W at the Σ7 (21-30)[0001] symmetric tilt grain boundary in hcp Ru, one solute atom per 0.61 nm² by GGA-PBEsol (remark: the same calculation in r2SCAN missed its lab check) => solute segregation energy to the lowest-energy site from a substitutional site in bulk Ru (negative if bound) -0.36 eV